First-principles data

Task: estimate the r²SCAN result for ordered PbTe0.5Se0.5 (Pmma).
Answer: enthalpy of mixing ΔH_mix from the Cmcm end members PbTe and PbSe 33.78 meV per atom